Simulation summary

Crystal  Space group  System  Functional  Remark  Result
Cs2AuHgCl  P4/nmm  197Au Mössbauer spectrum  r²SCAN+rVV10  -  gold quadrupole splitting Δ -0.44 mm/s; electric field gradient (EFG) V_zz at gold nuclei -4.15 ×10²¹ V/m²; (V_xx − V_yy)/V_zz at the Au site 0.00
BaIrCu2  R3m  193Ir Mössbauer spectrum  r²SCAN  -  iridium quadrupole splitting Δ 3.93 mm/s; electric field gradient (EFG) V_zz at iridium nuclei 25.5 ×10²¹ V/m²; (V_xx − V_yy)/V_zz at the Ir site 0.00
antimony selenide  C2/m  V_{Sb} defect, Wyck. 4i, x/a = 0.11, y/b = 0, z/c = 0.45  HSE06  -  transition level ε(+/3-) measured from the VBM 0.31 eV; transition level ε(+/3-) measured down from the CBM 0.52 eV
Bi4Ge3O12(110) (I-43d) grown on LaAlO3(110) (Pm-3m)  -  -  r²SCAN+rVV10 with HSE06 band edges  this method missed its lab check  conduction band offset E_c(film) − E_c(substrate) -1.11 eV
CrIr2Zn2  I4/mmm  -  r²SCAN  -  electric field gradient (EFG) V_zz at iridium nuclei -1.60 ×10²¹ V/m²; (V_xx − V_yy)/V_zz at the Ir site 0.10
BaAgBe2Cl8  R-3  -  HSE06  -  computed E_g 0.65 eV
CsPO2F2  Pnma  holes  HSE06+SOC  The holes are so heavy that they may hop rather than move in bands, which the calculation assumes  peak thermoelectric power factor per relaxation time at 300 K 3.8 ×10¹⁰ W/(m K² s); peak thermoelectric power factor per relaxation time at 600 K 3.0 ×10¹⁰ W/(m K² s); peak thermoelectric power factor per relaxation time at 900 K 2.5 ×10¹⁰ W/(m K² s)
CuIn2SeS3  P1  -  r²SCAN  -  1D u_rms(Cu) at 298 K 0.134 Å; 1D u_rms(In) at 298 K 0.127 Å; 1D u_rms(Se) at 298 K 0.125 Å; 1D u_rms(S) at 298 K 0.127 Å
YbMgNi4  F-43m  -  r²SCAN  -  partial DOS of Yb 5d states at E_F per eV and Yb atom 0.42; partial DOS of Yb 4f states at E_F per eV and Yb atom 3.26; partial DOS of Ni 3d states at E_F per eV and Ni atom 0.87
CaNi5Ge3  P4/mbm  -  r²SCAN  -  C11 201 GPa; C12 84.3 GPa
MgZnO2  P3m1  Zn vacancy  HSE06  -  transition level ε(2+/0) measured from the VBM 0.56 eV
Sc2HfIr5B2  P4/mbm  -  r²SCAN  -  unsigned quadrupole coupling constant (QCC) of Hf 275 MHz; highest Hf NQR frequency 58.8 MHz; electric field gradient (EFG) V_zz at boron nuclei -0.30 ×10²¹ V/m²; (V_xx − V_yy)/V_zz at the B site 0.34; unsigned quadrupole coupling constant (QCC) of B 0.292 MHz; highest B NQR frequency 0.149 MHz
CaAg2O4  I4_1/a  hole carriers  HSE06+SOC  -  thermoelectric power (TEP) at 900 K with doping of 1e+18 per cubic centimetre 885 uV/K; thermoelectric power (TEP) at 900 K with doping of 1e+19 per cubic centimetre 687 uV/K; thermoelectric power (TEP) at 900 K with doping of 1e+20 per cubic centimetre 488 uV/K; thermoelectric power (TEP) at 900 K with doping of 1e+21 per cubic centimetre 291 uV/K
aluminum phosphate  I-4  for T = 300 K  r²SCAN  -  phonon thermal conductivity along the a axis 10 W m-1 K-1; κ_L along b 10 W m-1 K-1; lattice thermal conductivity along [001] 7.2 W m-1 K-1
Ca2(BO3)Cl  P21/c  electrons  HSE06+SOC  -  maximum power factor divided by relaxation time at 600 K with a Seebeck coefficient magnitude of at least 100 μV/K 8.1 ×10¹⁰ W/(m K² s)
AgCuIn2Te2Se2  C2  -  GW (G0W0@HSE06)  -  computed E_g 1.06 eV